Computed values

## MgMoO<sub>6</sub>Ti [P4<sub>2</sub>nm]
r²SCAN shifted to the HSE06 gap results
calculated excess of the optical onset over the energy gap: 0.50 eV
threshold energy for direct absorption of 10 per micrometer: 3.18 eV
589 nm absorption coefficient due to k-conserving transitions: 0.00 per μm
maximum theoretical PV efficiency for a 0.5-micrometer-thick absorber (direct absorption only): 3.5 %

## CNiSc [P4<sub>2</sub>/mmc]
r²SCAN results
reflectance at 450 nm: 46 %
reflectance at 550 nm: 45 %
reflectance at 633 nm: 49 %
reflectance at 650 nm: 50 %